First-principles data

Crystal & Space group & System & Method & Remark & Result & observed \\
\hline
cubic CsPbF$_3$ & Pm$\bar{3}$m, No. 221 & under biaxial strain of +2% in the (001) plane, other dimensions fixed & GGA-PBE & - & mean nearest-neighbour distance 2.677 Å; shortest F–X distance (X in the first shell) 2.448 Å; largest F–ligand distance in the first coordination shell 2.497 Å & - \\
rhombohedral ordered Sn$_{0.5}$Ge$_{0.5}$Se$_{0.5}$Te$_{0.5}$ & R3m, No. 160 & - & rVV10 & without LO-TO splitting & ω$_{max}$(Γ) 163 1/cm & - \\
Nb$_2$CSn MAX phase & - & - & PET-OMat-S (machine-learned potential) & without LO-TO splitting & ω$_{max}$(Γ) 601 1/cm & - \\
trigonal ordered Ga$_{0.75}$Al$_{0.25}$N & P3m1, No. 156 & under biaxial strain of +3% in the (0001) plane, other dimensions fixed & r²SCAN & without LO-TO splitting & ω$_{max}$(Γ) 740 1/cm & - \\
trigonal ordered Sn$_{0.625}$Si$_{0.375}$ & P3m1, No. 156 & under 2 GPa pressure & GGA-PBE & - & a 4.300 Å; unit-cell edge length c 14.34 Å; theoretical density 4.901 g cm⁻³; mean nearest-neighbour distance 2.595 Å; average Sn-site bond length (4 nearest neighbors) 2.730 Å & - \\
PbGeCTe & P3m1 & - & rev-vdW-DF2 & - & theoretical density 8.026 g cm⁻³; mean nearest-neighbour distance 2.300 Å; a 3.307 Å; unit-cell edge length c 9.160 Å; mean distance between the Te site and its first-shell neighbors 2.766 Å & - \\
PbSnSTe & Cm & - & mBJ & - & theoretical VBM–CBM gap 0.2 eV & - \\
alpha-PbO2-type MgH$_2$ & - & - & r²SCAN & - & energy relative to the rutile phase 2.15 meV per atom & - \\
Cu5Ni & P-6m2 & - & GGA-PBE & - & net magnetic moment μ 0.0 μ_B/atom & - \\
hexagonal LiYTa & P6$_3$/mmc, No. 194 & - & LDA+U & - & DOS near E$_F$ (about ±0.2 eV) 1.252 states/eV per atom & - \\
hexagonal TiO$_2$ & P6$_2$22, No. 180 & - & GFN1-xTB (tight binding) & - & m$_e$* 2.01 m₀ & TiO2 (anatase, I41/amd): electron mass 1 m_e (single crystal) \\
tetragonal Co$_3$Pt$_2$Mn & P4/mmm, No. 123 & - & PET-OMat-S (machine-learned potential) & - & enthalpy of formation 0.0 eV per atom & - \\
trigonal GeBi$_3$SbTe$_7$ & P3m1, No. 156 & - & LDA & - & cell volume per atom 31 Å3/atom & - \\
MgCuO2 & P-6m2 & +2% biaxial strain in the (0001) plane & LDA & - & DOS near E$_F$ (about ±0.2 eV) 0.451 states/eV per atom; average Fermi velocity 2.721 10⁵ m/s; average in-plane stress (σ$_{xx}$ + σ$_{yy}$)/2 (tensile > 0) 4.622 GPa & - \\
monoclinic Si$_2$CGe & Cm, No. 8 & (010) in-plane biaxial strain of -2% & rSCAN & doubtful: the k-mesh, or the interpolation on it, may be too coarse & DOS near E$_F$ (about ±0.2 eV) 0.151 states/eV per atom & - \\
monoclinic ordered Cd$_{0.75}$Zn$_{0.25}$Te & Cm, No. 8 & (001) in-plane biaxial strain of -1.5% & GGA-PBEsol & - & theoretical VBM–CBM gap 0.7 eV & - \\